DFT results

| Formula | Case | Method | Remark | Site-averaged Zr polar displacement δa [Å] | Average polar displacement of Zr along b [Å] | Polar displacement parallel to c averaged over zirconium sites [Å] |
|---|---|---|---|---|---|---|
| perovskite SrZrO₃ with 2 substitutional Nb_Zr and 1 V_Sr in 8 formula units | lowest-energy config. found, stress = 0, SG P1, pseudocubic a ≤ b ≤ c | LDA | not checked against measurements; includes local shifts around the defects | 0.003 | 0.011 | 0.029 |
| perovskite SrZrO3 with 1 La for Sr and 1 N for O in 8 formula units | lowest arrangement found, stress-free, space group Pm, pseudocubic axes a ≤ b ≤ c | PBEsol | not checked against measurements; includes local shifts around the defects | 0.000 | 0.006 | 0.000 |
| perovskite SrZrO3 with 1 N for O and 1 F for O in 8 formula units | lowest arrangement found, stress-free, space group P1, pseudocubic axes a ≤ b ≤ c | r2SCAN+rVV10 | not checked against measurements; includes local shifts around the defects | 0.010 | 0.008 | 0.001 |